Simulation summary

r2SCAN predicts that the neutral V_Se defect (site 2 of 6) in ordered Mg0.375Cd0.625Se [Pm] (32-atom cell) has a calculated max. energy gap near EF of 2.141 eV and a calculated energy separation between the highest filled and lowest empty states of 2.141 eV.
rev-vdW-DF2 predicts that the Te_S defect (site 1 of 8) in ordered Cd0.75Zn0.25S [Pm] (6.25% Te) has a calculated max. energy gap near EF of 0.786 eV and a calculated energy separation between the highest filled and lowest empty states of 0.786 eV.
SCAN predicts that the Ba_K defect in ordered K0.5Na0.5TaO3 [Fm-3m] (1 in 4) has a calculated max. energy gap near EF of 2.724 eV and a calculated energy separation between the highest filled and lowest empty states of 0.000 eV.
MS2 predicts that Li9NS3 [Pm-3m] has a calculated max. energy gap near EF of 2.811 eV and a calculated energy separation between the highest filled and lowest empty states of 2.811 eV.
HSE06 predicts that the neutral S_Te defect in ordered MoS0.5SeTe0.5 [R3m] (24-atom cell) has a calculated max. energy gap near EF of 0.835 eV and a calculated energy separation between the highest filled and lowest empty states of 0.835 eV.
r2SCAN+D3(BJ)-ATM gives the C_As defect (site 3 of 4) in Al3Ga2InAs6 [R3] (1 in 24) a calculated max. energy gap near EF of 1.417 eV and a calculated energy separation between the highest filled and lowest empty states of 0.000 eV.
HISS predicts that Ge9Si [I-4] (remark: doubtful: the step to a band edge, which was taken from another method's bands, may not hold here) has a calculated max. energy gap near EF of 1.357 eV and a calculated energy separation between the highest filled and lowest empty states of 1.357 eV.
WC gives the neutral V_Se defect (next to 1 Cd and 3 Hg) in ordered Mg0.125Cd0.125Hg0.75Se [Amm2] (32-atom cell) a calculated max. energy gap near EF of 0.225 eV and a calculated energy separation between the highest filled and lowest empty states of 0.225 eV.
HSE06 predicts that Cs2LiMnH6 [P-3m1] (remark: doubtful) has a calculated max. energy gap near EF of 2.667 eV.
LDA predicts that a neutral I vacancy (site 3 of 3) in Mg2BrI3 [Pm] (24-atom cell) has a calculated max. energy gap near EF of 2.213 eV and a calculated energy separation between the highest filled and lowest empty states of 0.000 eV.
HSE06@PBE predicts that K3SiF7 [P4/mbm] has a calculated max. energy gap near EF of 8.553 eV and a calculated energy separation between the highest filled and lowest empty states of 8.553 eV.
HSE06 gives the F_O defect (next to 1 Ga and 1 Ta) in Ca3Ga3Si2TaO14 [P321] (1 in 28) a calculated max. energy gap near EF of 5.364 eV and a calculated energy separation between the highest filled and lowest empty states of 0.000 eV.
HSE06 gives a neutral In vacancy in ScInGaN3 [Cc] (36-atom cell) (remark: doubtful) a calculated max. energy gap near EF of 1.439 eV.
HSE06 gives the neutral V_S defect (next to 1 Cd and 3 Zn) in ordered Cd0.375Zn0.625S0.25Te0.75 [Cm] (32-atom cell) a calculated max. energy gap near EF of 1.596 eV and a calculated energy separation between the highest filled and lowest empty states of 1.596 eV.
r2SCAN gives Se substituting for Cl in Rb2LiLuCl6 [Fm-3m] (8.33% Se) (remark: doubtful: the run may have ended in a false, metastable or unconverged electronic or spin state) a calculated max. energy gap near EF of 3.869 eV and a calculated energy separation between the highest filled and lowest empty states of 0.000 eV.
HSE06+D3(BJ) gives Sn2ZrSSe5 [Cm] a calculated max. energy gap near EF of 0.629 eV and a calculated energy separation between the highest filled and lowest empty states of 0.629 eV.
HSE06 gives a neutral Be vacancy in MgBe2P2 [P-3m1] (45-atom cell) a calculated max. energy gap near EF of 1.112 eV and a calculated energy separation between the highest filled and lowest empty states of 0.000 eV.
HSE06 predicts that the Ti_Fe defect in ε-FeSi [P2_13] (25% Ti) has a calculated max. energy gap near EF of 0.279 eV and a calculated energy separation between the highest filled and lowest empty states of 0.279 eV. Experimentally, undoped FeSi (cubic, P213) has a band gap of 0.06 eV (approximate, below 100 K; gap closes at higher temperature).
PBEsol+D3(BJ) predicts that GaNaTe2 [I-42d] has a calculated max. energy gap near EF of 1.422 eV and a calculated energy separation between the highest filled and lowest empty states of 1.422 eV.
DD-r2SCANH predicts that the Cl_O defect (site 1 of 2) in NbScMg2O6 [R3] (1 in 24) has a calculated max. energy gap near EF of 3.466 eV, a calculated energy separation between the highest filled and lowest empty states of 2.802 eV, a total spin moment per cell of 1 μB and a highest spin moment of any atom of 0.509 μB.
r2SCAN0 predicts that the neutral V_Se defect (next to 3 Cd and 1 Mg) in Cd4Mg3S4Se3 [P1] (28-atom cell) has a calculated max. energy gap near EF of 2.886 eV and a calculated energy separation between the highest filled and lowest empty states of 2.886 eV.
PBEsol predicts that the La_Sr defect in SrBaNCl [R3m] (1 in 7) has a calculated max. energy gap near EF of 1.336 eV and a calculated energy separation between the highest filled and lowest empty states of 0.000 eV.
r2SCAN+rVV10 predicts that the Pb_Al defect in AlGa2Sb3 [P31m] (1 in 6) has a calculated max. energy gap near EF of 0.228 eV and a calculated energy separation between the highest filled and lowest empty states of 0.000 eV.
B1WC gives kesterite-type SnZnCu2Se4 (remark: doubtful) a calculated max. energy gap near EF of 0.656 eV. Experiment gives it a band gap of 1.0 eV (tetragonal).
DD-r2SCANH predicts that the Cu_Si defect (site 1 of 2) in SiO2 [Ibam] (1 in 12) (remark: doubtful) has a calculated max. energy gap near EF of 3.985 eV. Experiment gives undoped SiO2 (amorphous, fused silica) a band gap of 9.0 eV (298 K).
HSE06 gives zircon-type ZrSiO4 a calculated max. energy gap near EF of 6.443 eV and a calculated energy separation between the highest filled and lowest empty states of 6.443 eV. Experimentally, it has a band gap of 6.5 eV (body-centred tetragonal, approximate).
HSE06 gives the S_As defect in Ca4NAsTe [Cmcm] (1 in 4) a calculated max. energy gap near EF of 1.633 eV and a calculated energy separation between the highest filled and lowest empty states of 0.000 eV.
TASK predicts that the neutral V_In defect in ordered In0.125Ga0.375Al0.5As [Pm] (64-atom cell) has a calculated max. energy gap near EF of 1.466 eV and a calculated energy separation between the highest filled and lowest empty states of 0.000 eV.
PBE0@PBE gives Al5B2P2As5 [R3m] a calculated max. energy gap near EF of 1.790 eV and a calculated energy separation between the highest filled and lowest empty states of 1.790 eV.
B3LYP gives PtCoF6 [P-31c] a calculated max. energy gap near EF of 3.316 eV, a calculated energy separation between the highest filled and lowest empty states of 3.316 eV and a highest spin moment of any atom of 2.698 μB.
HSEsol gives a neutral As vacancy in a sheet of SrGe2As2 (35-atom cell) (remark: doubtful) a calculated max. energy gap near EF of 0.434 eV and a calculated energy separation between the highest filled and lowest empty states of 0.434 eV.
DD-r2SCANH gives SnInI3 [Cmcm] a calculated max. energy gap near EF of 2.625 eV and a calculated energy separation between the highest filled and lowest empty states of 2.625 eV.